Calculated properties

compound & symmetry & case & theory & remark & result \\
\hline
4H-carborundum & P6$_{3}$mc, hexagonal & gallium incorporated on the silicon sublattice, 4H polytype, charge 0, spin 1/2, on the hexagonal site of Si, about C1 symmetry, nucleus: C with 3 Si at 1.85 to 1.87 Å and 1 Ga at 2.01 Å, 3.26 Å from the atom with the most spin & r²SCAN on HSE06 geometries & in a test radical the isotropic part was over 25% off the all-electron value & isotropic ¹³C hyperfine coupling a 13.5 MHz; axial ¹³C hyperfine coupling b (A∥ = a + 2b) 10.1 MHz \\
B solute at the (11$\bar{2}$3)[1$\bar{1}$00] symmetrical tilt grain boundary in hcp Ru & - & one segregated atom for every 0.83 nm² of boundary & RPBE & only its sign in r2SCAN was checked against measurements & Rice-Wang change in the work of separation per solute atom (negative if embrittling) (solute at its most stable site on either fracture surface) 0.21 eV \\
zirconium-doped wurtzite AlN (6.25% of the cation sites) with 2.08% compensating cation vacancies & - & (0001) film, -1% biaxial strain, one Al$_{44}$Zr$_{3}$N$_{48}$ SQS & r²SCAN+rVV10 & - & mean Bader charge of Al 2.50 e; mean Bader charge of Zr 2.30 e; mean Bader charge of N -2.44 e \\
Ti(C$_{6}$H$_{6}$)$_{2}$ adsorbed on the silicon-terminated (021) face of the C49 polymorph of TiSi$_{2}$ (a axis shortest, b axis longest) & - & - & r²SCAN+rVV10//rev-vdW-DF2 & the same calculation in rev-vdW-DF2 missed its lab check & adsorption energy (negative if bound) -0.98 eV; formation energy (against Ti(s), CH4(g) and H2(g)) 13.33 eV \\
In$_{2}$O$_{3}$ in the amorphous state & - & reaction In-O + HF → In-F + H-O of one molecule with one In-O bond, for one 2.08 Å In–O bond chosen for its low-energy transition state, attacked In coordinated by 5 O, leaving O by 3 In, In–O–In angles 118° and 119° to that bond & PBE0-D3(BJ) on r²SCAN+rVV10 geometries & the same calculation in r2SCAN+rVV10 missed its lab check on reaction energies; a learned potential made the glass; other bonds change too; the search is unsure in glasses with a metal; the molecule falls apart with no barrier; the attacked bond doesn't fully break; the energy may include a settling of the glass & reaction energy (from the free gas and the empty glass, negative if favourable) -0.80 eV \\
gaseous OsI & - & name: osmium monoiodide & ωB97M-V without VV10//ωB97X-D3(BJ) & - & dipole moment 2.95 D \\
bare monoclinic HfO2(001) & - & ordered monolayer of the carboxylic acid C7H6O2 (R-COOH → RCOO* + H*, R = phenyl, H* on a surface anion), 3.79 molecules per nm², 2 per cell & BEEF-vdW on rev-vdW-DF2 geometries & not checked against measurements; includes a rearrangement of the surface & reaction energy per molecule (from the uncoated surface and the gas, negative if favourable) -1.97 eV \\
NiCl$_{2}$(10$\bar{1}$4) surface & - & top Ni atom (originally bonded to 5 Cl) carrying 2 hfac (the surface has 2 Cl fewer), 1.44 nm^2 surface supercell & r²SCAN+rVV10 & crowded by its periodic images & Bader charge of the Ni atom 1.28 e; total Bader charge of the ligands -1.48 e; outward displacement of the Ni atom 0.30 Å; length of the Ni atom's shortest bond to the surface 2.37 Å; number of the Ni atom's remaining bonds to the surface 3 \\
the aqueous reaction H3PO4 + Al(OH)2(OAlF2(H2O))(H2O) → P(O)(OH)2(OAlF2(H2O)) + Al(OH)3(H2O) & - & undissociated molecules at 1 mol/L in pure water, no explicit solvent & ωB97M-V/SMD//B3LYP-D4 & checked against only a few measurements & Gibbs energy of reaction at 25 °C 3.6 kJ/mol; electronic energy of reaction 8.5 kJ/mol \\
gaseous WHCl3⁺ & - & doublet, cation of: trichlorohydridotungsten & ωB97X-D3(BJ) & - & largest Cl-W-H angle 101 degrees \\
pristine Si(001)(2×1) & - & band of the P-H stretch of PH2 bonded to Si (2 modes per cell) at the reacting site after the step PH3(g) → PH2* + H* (at the two atoms of one dimer (bare Si and bare Ge)), supercell cross-section 2.4 nm² & rev-vdW-DF2 & not checked against measurements; the product may have lower forms & infrared intensity (per cell, field normal to the surface) 3.0 km/mol \\
LaMg$_{4}$Cu & P$\bar{6}$2m, hexagonal & crystal structure from r2SCAN & r²SCAN with spin–orbit coupling & - & ballistic conductance per area (across the (0001) plane) 0.578 ×10¹⁵ S/m²; ballistic conductance per area (across the (10-10) plane) 0.246 ×10¹⁵ S/m²; ballistic conductance per area (across the (11-20) plane) 0.249 ×10¹⁵ S/m²; ballistic conductance per area (across the (10-11) plane) 0.538 ×10¹⁵ S/m² \\